LiMnNiSn (F-43m) | DFT (r2SCAN) | net spin moment: 1.01 Bohr magnetons per atom
rhombohedral NiGaSbS₄ (R3̄m, #166) | r²SCAN+rVV10 | net spin moment: 0.00 Bohr magnetons per atom
rhombohedral Ni₂ScRuO₆ (R3, #146) | r²SCAN+U | net spin moment: 0.10 Bohr magnetons per atom
hexagonal TiNb₃B₈ (P6/mmm, #191) | DFT (r2SCAN) | net spin moment: 0.00 Bohr magnetons per atom
BaCO3 (R-3c) | DFT (r2SCAN) | net spin moment: 0.00 Bohr magnetons per atom
BePN2 (Aea2) | DFT (r2SCAN) | net spin moment: 0.00 Bohr magnetons per atom
monoclinic AlZrMoS₅ (Cm, #8) | r²SCAN+rVV10 | net spin moment: 0.00 Bohr magnetons per atom
monoclinic Nb₅Co₄Ge (C2/m, #12) | DFT (r2SCAN) | net spin moment: 0.06 Bohr magnetons per atom
monoclinic NbAsS₅ (C2, #5) | r²SCAN+rVV10 | net spin moment: 0.00 Bohr magnetons per atom
tetragonal Nb₅Ga₃ (I4/mcm, #140) | DFT (r2SCAN) | net spin moment: 0.00 Bohr magnetons per atom
rhombohedral CaCd₇Al₈As₈S₈ (R3m, #160) | r²SCAN+rVV10 | net spin moment: 0.00 Bohr magnetons per atom
orthorhombic In₂RuO₆ (P2₁2₁2₁, #19) | DFT (r2SCAN) (remark: the magnetic order is undecided) | net spin moment: 0.22 Bohr magnetons per atom